Simulation summary

DFT (r2SCAN) predicts that Be2Ge2As3P (space group C2) (remark: signs depend on the cell's orientation) has a piezoelectric constant d14 of -1.1 pC/N, a piezoelectric constant d16 of 1.6 pC/N, a piezoelectric constant d21 of 0.9 pC/N, a piezoelectric constant d22 of 0.0 pC/N, a piezoelectric constant d23 of -0.6 pC/N and a piezoelectric constant d25 of -1.4 pC/N.
r²SCAN+rVV10 and r²SCAN predicts that Cu2InGaTe4 (copper indium gallium telluride) (space group I-4, tetragonal) (remark: signs depend on the cell's orientation) has a piezoelectric constant d14 of -0.9 pC/N, a piezoelectric constant d15 of -0.3 pC/N, a piezoelectric constant d31 of -0.1 pC/N and a piezoelectric constant d36 of -0.3 pC/N.
r²SCAN+rVV10 and r²SCAN predicts that Ag2Al2Te3Se (space group C2, monoclinic) (remark: signs depend on the cell's orientation) has a piezoelectric constant d34 of 4.9 pC/N and a piezoelectric constant d36 of 4.8 pC/N.
DFT (r2SCAN) predicts that ordered Ba0.5Sr1.5Sn (space group Pmc21, orthorhombic) (remark: signs depend on the cell's orientation) has a piezoelectric constant d15 of 6.6 pC/N, a piezoelectric constant d24 of -4.6 pC/N, a piezoelectric constant d31 of 0.7 pC/N, a piezoelectric constant d32 of -4.3 pC/N and a piezoelectric constant d33 of 5.2 pC/N.
DFT (r2SCAN) gives Na3BiO3 (sodium bismuth oxide) (space group I-43m, cubic) (remark: signs depend on the cell's orientation) a piezoelectric constant d14 of -0.6 pC/N.
DFT (r2SCAN) predicts that Ba3Pb2(BO3)3Cl (space group C2221, orthorhombic) (remark: signs depend on the cell's orientation) has a piezoelectric constant d14 of 5.6 pC/N, a piezoelectric constant d25 of 4.3 pC/N and a piezoelectric constant d36 of -5.1 pC/N.
DFT (r2SCAN) gives ordered ZnSe0.75S0.25 (space group P-43m, cubic) (remark: signs depend on the cell's orientation) a piezoelectric constant d14 of -0.6 pC/N.
DFT (r2SCAN) predicts that BiSiF7 (space group P21, monoclinic) (remark: signs depend on the cell's orientation) has a piezoelectric constant d34 of -3.9 pC/N and a piezoelectric constant d36 of -2.5 pC/N.
DFT (r2SCAN) gives LiB6C (space group Amm2, orthorhombic) (remark: signs depend on the cell's orientation) a piezoelectric constant d15 of 0.1 pC/N, a piezoelectric constant d24 of -1.9 pC/N, a piezoelectric constant d31 of 0.1 pC/N, a piezoelectric constant d32 of -0.6 pC/N and a piezoelectric constant d33 of 0.3 pC/N.
PBEsol+U predicts that BaV3(BO3)4 (space group P1, triclinic) (remark: signs depend on the cell's orientation) has a piezoelectric constant d11 of -0.6 pC/N, a piezoelectric constant d12 of -2.8 pC/N, a piezoelectric constant d13 of -0.1 pC/N, a piezoelectric constant d14 of -1.4 pC/N, a piezoelectric constant d15 of 1.8 pC/N and a piezoelectric constant d16 of -7.5 pC/N.
DFT (r2SCAN) gives LuYO3 (lutetium yttrium oxide) (space group C2, monoclinic) (remark: signs depend on the cell's orientation) a piezoelectric constant d34 of -0.2 pC/N and a piezoelectric constant d36 of 0.0 pC/N.
r²SCAN+U and HSE06 predicts that TiV3O9 (titanium vanadium oxide) (space group Cc, monoclinic) (remark: signs depend on the cell's orientation) has a piezoelectric constant d31 of -4.3 pC/N, a piezoelectric constant d32 of -2.2 pC/N, a piezoelectric constant d33 of 4.6 pC/N and a piezoelectric constant d35 of 1.5 pC/N.
DFT (r2SCAN) predicts that BaSn3O4 (space group P-62c) (remark: signs depend on the cell's orientation) has a piezoelectric constant d11 of -7.6 pC/N.
r²SCAN and HSE06 predicts that Na6CoSe4 (sodium cobalt selenide) (space group P63mc, hexagonal) (remark: signs depend on the cell's orientation) has a piezoelectric constant d15 of 8.6 pC/N, a piezoelectric constant d31 of 6.0 pC/N and a piezoelectric constant d33 of -16.0 pC/N.
DFT (r2SCAN) predicts that Cu2MgSiSeS3 (space group Cm, monoclinic) (remark: signs depend on the cell's orientation) has a piezoelectric constant d31 of 2.7 pC/N, a piezoelectric constant d32 of -4.1 pC/N, a piezoelectric constant d33 of 2.2 pC/N and a piezoelectric constant d35 of -0.6 pC/N.
r²SCAN and HSE06 gives Li3Nb4O12 (lithium niobium oxide) (space group P1, triclinic) (remark: signs depend on the cell's orientation) a piezoelectric constant d21 of -24.5 pC/N, a piezoelectric constant d22 of 31.6 pC/N, a piezoelectric constant d23 of 1.2 pC/N, a piezoelectric constant d24 of -75.2 pC/N, a piezoelectric constant d25 of -5.8 pC/N and a piezoelectric constant d26 of -25.4 pC/N.
r²SCAN+rVV10 and r²SCAN predicts that Cd2SnSiAs4 (space group I-4, tetragonal) (remark: signs depend on the cell's orientation) has a piezoelectric constant d14 of 3.5 pC/N, a piezoelectric constant d15 of -0.3 pC/N, a piezoelectric constant d31 of -0.8 pC/N and a piezoelectric constant d36 of -1.6 pC/N.
r²SCAN+rVV10 and r²SCAN predicts that ZnAl2Te4 (zinc aluminum telluride) (space group P-42m, tetragonal) (remark: signs depend on the cell's orientation) has a piezoelectric constant d14 of 2.2 pC/N and a piezoelectric constant d36 of 2.0 pC/N.
DFT (r2SCAN) gives stillwellite-type LaSiBO5 (space group P31, trigonal) (remark: signs depend on the cell's orientation) a piezoelectric constant d11 of 1.8 pC/N, a piezoelectric constant d14 of 1.0 pC/N, a piezoelectric constant d15 of 1.2 pC/N, a piezoelectric constant d22 of 0.0 pC/N, a piezoelectric constant d31 of 2.8 pC/N and a piezoelectric constant d33 of -3.6 pC/N.
r²SCAN+U and HSE06 gives V9S8 (vanadium sulfide) (space group P1, triclinic) (remark: signs depend on the cell's orientation) a piezoelectric constant d21 of -0.9 pC/N, a piezoelectric constant d22 of -1.5 pC/N, a piezoelectric constant d23 of -0.1 pC/N, a piezoelectric constant d24 of -3.9 pC/N, a piezoelectric constant d25 of 2.5 pC/N and a piezoelectric constant d26 of 1.1 pC/N.
r²SCAN+U and PBEsol+U predicts that Cu2FeSnS4 (copper iron tin sulfide) (space group P-42m, tetragonal) (remark: signs depend on the cell's orientation) has a piezoelectric constant d14 of -2.7 pC/N and a piezoelectric constant d36 of -2.9 pC/N.
DFT (r2SCAN) gives Ag4HgGe2S7 (space group Cc, monoclinic) (remark: signs depend on the cell's orientation) a piezoelectric constant d31 of 8.3 pC/N, a piezoelectric constant d32 of -11.9 pC/N, a piezoelectric constant d33 of -3.2 pC/N and a piezoelectric constant d35 of 28.4 pC/N.
r²SCAN+U and HSE06 predicts that BaFe2(PO4)2 (space group P1) (remark: signs depend on the cell's orientation) has a piezoelectric constant d31 of 0.4 pC/N, a piezoelectric constant d32 of -0.3 pC/N, a piezoelectric constant d33 of -0.3 pC/N, a piezoelectric constant d34 of -1.9 pC/N, a piezoelectric constant d35 of -1.9 pC/N and a piezoelectric constant d36 of -0.3 pC/N.
DFT (r2SCAN) predicts that LuScO3 (lutetium scandium oxide) (space group P63cm, hexagonal) (remark: signs depend on the cell's orientation) has a piezoelectric constant d15 of 0.1 pC/N, a piezoelectric constant d31 of 0.5 pC/N and a piezoelectric constant d33 of -2.5 pC/N.